Calculated properties

* Ti4Si3Ge (P2/m), +1.5% uniaxial deformation along [100]: GGA-PBE calculated band gap 0.00 eV
* lead(IV) oxide (PbO2), sheet: PW91 electron affinity 6.83 eV
* MnZn4Se5 (R3m): GGA-PBE magnetic moment 0.50 μB/atom
* PbBi (C2/m), +1% uniaxial deformation along [100]: GGA-PBE volume 35.0 Å³/atom